Compound & Method & Remark & Thermochemical threshold E$_{th}$(0 K) [eV] \\
\hline
the gas-phase dissociative ionization e⁻ + SiEt → Si⁺ + C2H5 + 2 e⁻ & B2GP-PLYP-D3(BJ)//ωB97X-D3(BJ) & not checked against measurements & 10.73 \\
the gas-phase dissociative ionization e⁻ + ZnCl(NEtMe) → ZnCl⁺ + NEtMe + 2 e⁻ & PBE0-D3(BJ)//ωB97X-D3(BJ) & not checked against measurements & 11.70 \\